According to PBEsol ΔSCF on r2SCAN+rVV10 geometries, a surface Hf atom (bonded to 6 O, and to Cl of the adsorbate; 3.2 Å below the adsorbate-free surface's top heavy atom; one of 2 alike) beside reacted WCl6 (split into Cl5W (on Hf and O) and Cl (on Hf)) on amorphous HfO₂ surface with OH at an areal density of 6.7 nm⁻² (coverage = 0.84/nm2) (remark: its lab check passed, but had no case like this; one small patch, and a learned potential made the glass; other products may be lower; less sure for a transition metal in a compound) has a XPS chemical shift of Hf 4f7/2 from the substrate component of 0.63 eV.